DFT results

CaThPt₂Sb₂ [P4̄m2] / optB86b-vdW / magnetic moment: 0.0 μB per atom
BaCaZr₂O₆ [Cmcm] / r²SCAN / magnetic moment: 0.0 μB per atom
MnVF₄ [Cmmm] / GGA-PBE / magnetic moment: 0.3 μB per atom
Y(BH4)3 [P-43m] / r2SCAN+rVV10 / magnetic moment: 0.0 μB per atom
SrCu₂Pb₂ [P4/nmm] / r²SCAN / magnetic moment: 0.0 μB per atom
SiBPO₆ [C2] / r²SCAN / magnetic moment: 0.0 μB per atom
BiOsO₄ [C2/c] / HSE / magnetic moment: 0.0 μB per atom
Li₄Ba₂PbO₆ [P2₁/m] / r²SCAN / magnetic moment: 0.0 μB per atom
(As4S4)(NH3)2 [C2] / r2SCAN+rVV10 / magnetic moment: 0.0 μB per atom
Ca2Rh9B6 [P6/mmm] / r²SCAN / magnetic moment: 0.0 μB per atom
InTaF6 [Fm-3m] / r²SCAN / magnetic moment: 0.0 μB per atom
Hf₃As₂ [Pnma] / r²SCAN / magnetic moment: 0.0 μB per atom
Ba₂SrNb₂O₈ [P2₁/m] / r²SCAN / magnetic moment: 0.0 μB per atom
Li₂CuSiO₄ [I4̄2m] / GGA-PBE / magnetic moment: 0.0 μB per atom
Fe(OH)₂Cl·H₂O [P1] / r2SCAN+rVV10 / magnetic moment: 0.0 μB per atom
WMoSe₂S₂ [P6̄m2] / r2SCAN+rVV10 / magnetic moment: 0.0 μB per atom
LiFe₂SbO₆ [Pnn2] / r2SCAN+U / magnetic moment: 0.0 μB per atom
Lu₂TeO₆ [P321] / r2SCAN+rVV10 / magnetic moment: 0.0 μB per atom
CsP2 [R-3m] / r²SCAN / magnetic moment: 0.1 μB per atom
Cs₂PoF₆ [P3̄m1] / HSE / magnetic moment: 0.0 μB per atom
In2AlIrS6 [R3] / r2SCANh / magnetic moment: 0.0 μB per atom
LiY₂B₆ [P6/mmm] / r²SCAN / magnetic moment: 0.0 μB per atom
Tl₂Ag₂SiS₄ [Fddd] / r2SCAN+rVV10 / magnetic moment: 0.0 μB per atom
Ba₂Y₂Co₄O₁₁ [P4/mmm] / r²SCAN / magnetic moment: 0.1 μB per atom